Computed values

compound & space group & case & theory & result \\
\hline
Pt3Pd & P63/mmc & (0001) surface, 4.6 Å film & r²SCAN & mean NN distance 2.715 Å; height difference between the highest and lowest nuclei in the film 2.621 Å; shortest nearest-neighbor distance 2.704 Å \\
MoNbS4 & Cm & freestanding sheet, 2 ML & r2SCAN+D3(BJ) & mean NN distance 2.419 Å; thickness between the outermost atoms 9.154 Å; average interlayer spacing 6.036 Å \\
(11-20) InAuPd2Sc4 surface & R-3m & slab thickness = 4.7 Å & r²SCAN & mean NN distance 2.682 Å; height difference between the highest and lowest nuclei in the film 2.889 Å; shortest nearest-neighbor distance 2.589 Å \\
CoNi3Cu2 & - & (0001) film, about 12 Å thick, with Ru for the outermost Ni & PBEsol & mean NN distance 2.445 Å; thickness between the outermost atoms 10.46 Å; dNN between a substituted site and the rest of the film 2.468 Å \\
(0001) HfCu2P2 surface & P-3m1 & slab thickness = 12.1 Å & r²SCAN & mean NN distance 2.329 Å; height difference between the highest and lowest nuclei in the film 9.838 Å; shortest nearest-neighbor distance 2.197 Å \\
(001) La3PAs2 surface & Immm & slab thickness = 12.9 Å & r²SCAN & mean NN distance 2.966 Å; height difference between the highest and lowest nuclei in the film 10.74 Å; shortest nearest-neighbor distance 2.884 Å \\
(100) B5P2AsSb2 surface & C2 & slab thickness = 11.5 Å & r²SCAN & mean NN distance 2.041 Å; height difference between the highest and lowest nuclei in the film 11.25 Å; shortest nearest-neighbor distance 1.864 Å \\
(010) Sn4CuNiCa2 surface & Amm2 & slab thickness = 10.9 Å & r²SCAN & mean NN distance 2.697 Å; height difference between the highest and lowest nuclei in the film 9.409 Å; shortest nearest-neighbor distance 2.451 Å \\
(110) ordered Ba0.5Sr0.5 surface & I4_1/amd & slab thickness = 10.1 Å & r²SCAN & mean NN distance 4.170 Å; height difference between the highest and lowest nuclei in the film 6.904 Å; shortest nearest-neighbor distance 4.134 Å \\
Ga2ZnPt2 & - & (100) surface slab, slab thickness of about 14 Å, indexed in the ordered cell, Ga atoms nearest the surface replaced with In & PBEsol & mean NN distance 2.543 Å; thickness between the outermost atoms 13.23 Å; dNN between a substituted site and the rest of the film 2.796 Å \\
(11-20) ZnCd2MgS4 surface & R3m & slab thickness = 10.0 Å & HSE06 & mean NN distance 2.408 Å; height difference between the highest and lowest nuclei in the film 8.634 Å; shortest nearest-neighbor distance 2.256 Å \\
(110) NiIrScMg surface & F-43m & slab thickness = 6.6 Å & r²SCAN & mean NN distance 2.611 Å; height difference between the highest and lowest nuclei in the film 4.700 Å; shortest nearest-neighbor distance 2.520 Å \\
MgY6Ru5 & Immm & (001) surface, 7.2 Å film & r²SCAN & mean NN distance 2.890 Å; height difference between the highest and lowest nuclei in the film 5.142 Å; shortest nearest-neighbor distance 2.808 Å \\
TaRhSi & Pnma & (001) surface, 10.9 Å film & r²SCAN & mean NN distance 2.473 Å; height difference between the highest and lowest nuclei in the film 9.353 Å; shortest nearest-neighbor distance 2.361 Å \\
InGaSeTe & P63mc & sheet, 2 layers & HSE06+D3 & mean NN distance 2.638 Å; thickness between the outermost atoms 13.76 Å; average interlayer spacing 8.626 Å \\
(001) ZrGd2O5 surface & Cmcm & slab thickness = 10.9 Å & PBEsol & mean NN distance 2.109 Å; height difference between the highest and lowest nuclei in the film 9.028 Å; shortest nearest-neighbor distance 1.975 Å \\
(10-11) Bi2Zn2Ca surface & P-3m1 & slab thickness = 7.0 Å & r²SCAN & mean NN distance 2.814 Å; height difference between the highest and lowest nuclei in the film 4.123 Å; shortest nearest-neighbor distance 2.665 Å \\
(11-20) AgNa4Cl5 surface & R-3m & slab thickness = 7.9 Å & PBEsol & mean NN distance 2.656 Å; height difference between the highest and lowest nuclei in the film 6.157 Å; shortest nearest-neighbor distance 2.469 Å \\
Ti2NbPd8 & C2/m & (100) surface, 13.2 Å film & r²SCAN & mean NN distance 2.608 Å; height difference between the highest and lowest nuclei in the film 11.80 Å; shortest nearest-neighbor distance 2.458 Å \\
(001) Ga4Cu4Ca3 surface & I-43m & slab thickness = 11.1 Å & r²SCAN & mean NN distance 2.548 Å; height difference between the highest and lowest nuclei in the film 10.18 Å; shortest nearest-neighbor distance 2.309 Å \\
(010) Y3C surface & Immm & slab thickness = 7.4 Å & r²SCAN & mean NN distance 2.416 Å; height difference between the highest and lowest nuclei in the film 5.075 Å; shortest nearest-neighbor distance 2.327 Å \\
(001) Zn4Pd3Mg2 surface & C2/m & slab thickness = 15.0 Å & r²SCAN & mean NN distance 2.601 Å; height difference between the highest and lowest nuclei in the film 13.86 Å; shortest nearest-neighbor distance 2.504 Å \\
(010) PbIn2HgCl4 surface & C2/m & slab thickness = 8.7 Å & HSE06 & mean NN distance 2.825 Å; height difference between the highest and lowest nuclei in the film 7.459 Å; shortest nearest-neighbor distance 2.646 Å \\
(110) Ru2HfGe surface & Fm-3m & slab thickness = 8.8 Å & r²SCAN & mean NN distance 2.631 Å; height difference between the highest and lowest nuclei in the film 6.721 Å; shortest nearest-neighbor distance 2.590 Å \\